First-principles data

When the USiSe(100) surface [I4/mmm, No. 139] (thickness t = 5.8 Å) is calculated with LDA (remark: doubtful: it includes the strain energy of another functional's geometry), the surface energy per unit area is 1.6 J/m2. When the Rh3Ga2Al2(0001) surface [R-3m, No. 166] (thickness t = 13.5 Å) is calculated with GAM (remark: doubtful: it includes the strain energy of another functional's geometry), the surface energy per unit area is 0.9 J/m2. We ran LDA on the Ru2Co(0001) surface [P-3m1, No. 164] (thickness t = 18.9 Å) (remark: doubtful) and found that its surface energy per unit area is 3.0 J/m2. When the Sr2Pt2Pd2P3(100) surface [I-4m2, No. 119] (thickness t = 4.2 Å) is calculated with HSE06 (remark: doubtful: it includes the strain energy of another functional's geometry), the surface energy per unit area is 1.2 J/m2. We ran PBEsol on the NbNiB2(001) surface [Pnma, No. 62] (thickness t = 12.2 Å) and found that its surface energy per unit area is 3.3 J/m2. When the Mn2ZnC(11-20) surface [R-3m, No. 166] (thickness t = 8.4 Å) is calculated with HISS (remark: doubtful: it includes the strain energy of another functional's geometry), the surface energy per unit area is 1.8 J/m2. We ran r²SCAN on the TaNbCo(110) surface [Fmmm, No. 69] (thickness t = 8.5 Å) and found that its surface energy per unit area is 2.9 J/m2. We ran r²SCAN on the Mn2GeSe4(101) surface [I-42m, No. 121] (thickness t = 5.1 Å) (remark: not the ground state) and found that its surface energy per unit area is 0.2 J/m2. We ran LDA on the Ti3C2N(010) surface [Immm, No. 71] (thickness t = 6.4 Å) (remark: doubtful: it includes the strain energy of another functional's geometry) and found that its surface energy per unit area is 2.0 J/m2. When the (100) surface of SrAgZn2In [Imm2] (6.5 Å film) is calculated with HSE06 (remark: doubtful: it includes the strain energy of another functional's geometry), the surface energy per unit area is 0.7 J/m2. When the Hf2MoPd(110) surface [P4/mmm, No. 123] (thickness t = 7.0 Å) is calculated with PET-OMat-S (machine-learned potential), the surface energy per unit area is 1.9 J/m2. We ran r²SCAN on the AuZn5(100) surface [P21/m, No. 11] (thickness t = 7.7 Å) and found that its surface energy per unit area is 1.1 J/m2.